Simulation summary

When a (010)-oriented film of VHf3NbC5 (ca. 9 Å thick, in the ordered crystal's own setting) is calculated with r2SCAN meta-GGA, the work function is 3.74 eV.

When the (100) surface of HfWO4 (Cmmm) (6.8 Å film) is calculated with r2SCAN meta-GGA, the mean distance to the nearest neighbour is 1.946 Å, the distance between the film's outermost nuclei is 6.516 Å and the shortest distance between two atoms is 1.866 Å.

When a TiTa2W2Mo4(100) slab (C2/m) (d_slab = 6.4 Å) is calculated with HSE06 hybrid DFT, the calculated band gap is 0.00 eV.

We ran GGA-PBEsol on the (010) surface of Si4C3Ge (Pmc21) (11.3 Å film) and found that its ionization potential is 5.07 eV.